DFT results

[HSE06 hybrid DFT] Ba1 In1 Nb1 O6 Sr1 in F-43m, no. 216: net moment = 0.00 μB per atom
[r2SCAN meta-GGA] Ni5GeSi in P4/mmm: net moment = 0.00 μB per atom
[r2SCAN meta-GGA] Pt9Ag17Sn in R3m: net moment = 0.00 μB per atom
[r²SCAN+rVV10] Cd24 Hg7 Tc1 Te32 in P-43m, no. 215: net moment = 0.00 μB per atom
[r²SCAN+rVV10] Bi1 S2 Y4 in Cmcm, no. 63: net moment = 0.00 μB per atom
[r2SCAN meta-GGA] YPtGa3 in Pnma: net moment = 0.00 μB per atom
[r²SCANh] Lu12Sb3AsO28 in C2/m: net moment = 0.00 μB per atom
[r²SCAN+rVV10] yttrium aluminium monoclinic (Y4Al2O9): net moment = 0.00 μB per atom
[r2SCAN meta-GGA] Au6 Hg5 in P6_3/mcm, no. 193: net moment = 0.00 μB per atom
[r2SCAN meta-GGA] La3CuSnS7 in P63: net moment = 0.00 μB per atom
[r²SCAN+rVV10] Hg3 S2 Se1 in C2, no. 5: net moment = 0.00 μB per atom
[DFT (PBEsol)] Pd6B in C2/c: net moment = 0.00 μB per atom
[r2SCAN meta-GGA] pyrochlore Pb2Ta2O7: net moment = 0.00 μB per atom
[r²SCAN+rVV10] HgN3 in P21/c: net moment = 0.00 μB per atom
[r2SCAN meta-GGA] Hf1 Mn1 Ti2 in Immm, no. 71: net moment = 0.00 μB per atom
[r2SCAN meta-GGA] Mn1 Mo1 Zr1 in Cmcm, no. 63: net moment = 0.00 μB per atom